{"compound": "AlZr2C", "space_group": "R-3m", "system": "(11-20) surface, 9.9 Å thin film", "method": "TASK", "electronic DOS in a window of about ±0.2 eV centered on the Fermi energy [states/eV per atom]": 0.556}
{"compound": "AlB2", "system": "film with its surfaces parallel to the (10-11) planes, ≈10 Å thick, Al → Mn substitution at the outermost Al sites", "method": "HSE06", "electronic DOS in a window of about ±0.2 eV centered on the Fermi energy [states/eV per atom]": 0.123, "near-EF spin polarization [%]": -15.98, "max. atomic spin moment ms [μ_B]": 3.746}
{"compound": "InCuPd2", "space_group": "I4/mmm", "system": "(100) surface, 4.1 Å thin film", "method": "r²SCAN", "remark": "doubtful", "electronic DOS in a window of about ±0.2 eV centered on the Fermi energy [states/eV per atom]": 0.355}
{"compound": "Ni2PtRh", "space_group": "I-4m2", "method": "optB88-vdW", "electronic DOS in a window of about ±0.2 eV centered on the Fermi energy [states/eV per atom]": 1.841, "⟨vF⟩ [10⁵ m/s]": 2.142, "near-EF spin polarization [%]": 1.03, "max. atomic spin moment ms [μ_B]": 0.467}
{"compound": "In4Sr3Ge2", "space_group": "C2/m", "method": "PBEsol", "electronic DOS in a window of about ±0.2 eV centered on the Fermi energy [states/eV per atom]": 0.241, "Hill shear modulus [GPa]": 26.20, "polycrystalline Young's modulus (Hill) [GPa]": 64.88, "Poisson's ratio from the Hill-averaged bulk and shear moduli": 0.238, "polycrystalline longitudinal sound velocity [km/s]": 3.618, "speed of sound (shear waves, polycrystal) [km/s]": 2.122}
{"compound": "Cu8Au2Ge", "system": "film with its surfaces parallel to the (100) planes, thickness ≈ 13 Å, indices referred to the ordered cell, Ag substituted for the outermost Au", "method": "r²SCAN", "electronic DOS in a window of about ±0.2 eV centered on the Fermi energy [states/eV per atom]": 0.335}
{"compound": "Al3PdSc3Si2", "space_group": "P-62m", "system": "(10-10) surface, 17.1 Å thin film", "method": "HSE06", "electronic DOS in a window of about ±0.2 eV centered on the Fermi energy [states/eV per atom]": 0.278}
{"compound": "Ta2CSeTe", "space_group": "P3m1", "system": "sheet, 1 layer", "method": "HSE06+D3(BJ)", "electronic DOS in a window of about ±0.2 eV centered on the Fermi energy [states/eV per atom]": 0.173}